Calculated properties

With r²SCAN's bands fitted to HSE06's (with spin-orbit coupling), we obtain for As2 Ba4 Se1 in I-42d (temperature: 600, bands: hse06, carriers: holes, doping: 19) a band gap used in the calculation (HSE06 with spin-orbit coupling) of 1.71 eV.
Calculations on K3 O9 S3 Sb7 in P63 with r²SCAN's bands fitted to HSE06's (with spin-orbit coupling) yield a band gap used in the calculation (HSE06 with spin-orbit coupling) of 2.49 eV.
With r²SCAN's bands fitted to HSE06's (with spin-orbit coupling), we obtain for As1 Sb1 Zn2 in P212121 (temperature: 600, bands: hse06, carriers: electrons, doping: 19) a band gap used in the calculation (HSE06 with spin-orbit coupling) of 0.48 eV.
Calculations on Pd3SnO8 in P21/c with r²SCAN's bands fitted to HSE06's (with spin-orbit coupling) yield a band gap used in the calculation (HSE06 with spin-orbit coupling) of 1.48 eV.